Simulation summary

At the r2SCAN+U level, Ba3Fe2O6 (space group I4/mmm) shows a density of 5.98 g/cm³ and an energy above competing phases of -32 meV/atom.

At the r2SCAN+D4 level, lutetium hydroxide (space group P1, triclinic) shows a density of 5.46 g/cm³ and an energy above competing phases of 44 meV/atom.

At the r2SCAN level, AlCrSi (space group P4/mmm, tetragonal) shows a density of 4.63 g/cm³, an energy above competing phases of 48 meV/atom, a cohesive energy of 4.11 eV/atom and a states at Fermi level of 0.26 per eV per atom.

At the r2SCAN+rVV10 level, AlBaLiSb2 (space group I-4m2, tetragonal) shows a density of 4.97 g/cm³ and a cohesive energy of 3.47 eV/atom.

At the r2SCAN level, Mo4KS8 (space group P-6m2, hexagonal) shows a density of 3.75 g/cm³, a cohesive energy of 4.62 eV/atom and a states at Fermi level of 0.38 per eV per atom.

According to r2SCAN+rVV10, RuTiSrNaO6 (space group I-4, tetragonal) has a density of 5.17 g/cm³, an energy above competing phases of 6 meV/atom and a cohesive energy of 5.65 eV/atom.

At the PBE level, Al5Ba2 (space group Cmcm, orthorhombic) shows a density of 3.42 g/cm³, an energy above competing phases of 50 meV/atom, a cohesive energy of 3.19 eV/atom and a states at Fermi level of 0.68 per eV per atom.

At the r2SCAN+rVV10 level, CsBiF4 (space group P-3m1) shows a density of 5.95 g/cm³, an energy above competing phases of 58 meV/atom and a cohesive energy of 3.91 eV/atom.

According to r2SCAN, Al2Co4TaTi (space group R-3m, rhombohedral) has a density of 8.53 g/cm³, a cohesive energy of 5.39 eV/atom and a states at Fermi level of 0.357 per eV per atom.

According to r2SCAN, InK3P2 (space group Ibam, orthorhombic) has a density of 2.58 g/cm³ and a cohesive energy of 2.49 eV/atom. In experiments on it, the density is 2.58 g/cm³ (orthorhombic, X-ray density).

At the r2SCAN level, CuPd6Tm (space group Fm-3m, cubic) shows a density of 11.66 g/cm³, an energy above competing phases of 63 meV/atom and a states at Fermi level of 0.81 per eV per atom.

According to r2SCAN+rVV10, NbHS2 (space group P63/mmc, hexagonal) has a density of 4.31 g/cm³, an energy above competing phases of -18 meV/atom and a cohesive energy of 4.81 eV/atom.

At the r2SCAN level, RhMgF7 (space group Imma, orthorhombic) shows a density of 3.33 g/cm³, an energy above competing phases of 9 meV/atom and a cohesive energy of 3.78 eV/atom.

At the r2SCAN level, Li4Al3Hf3O12Cl (space group P-43n) shows a density of 4.03 g/cm³, an energy above competing phases of 219 meV/atom and a cohesive energy of 6.11 eV/atom.

At the r2SCAN+rVV10 level, Ba2PbO6H6 (space group R-3, rhombohedral) shows a density of 5.36 g/cm³, an energy above competing phases of 30 meV/atom and a cohesive energy of 4.26 eV/atom.

At the r2SCAN+rVV10 level, Co2Mn3Si3 (space group P63/mcm, hexagonal) shows a density of 6.47 g/cm³, an energy above competing phases of 56 meV/atom, a cohesive energy of 4.75 eV/atom and a states at Fermi level of 0.36 per eV per atom.